Calculated properties

formula; space group; method; remark; ΔH_mix relative to TaSe2H (R3m) and NbSe2H (R3m) [meV/atom]
Ta2NbSe6H3; #8; LDA; doubtful: it includes the strain energy of another functional's geometry; -0.853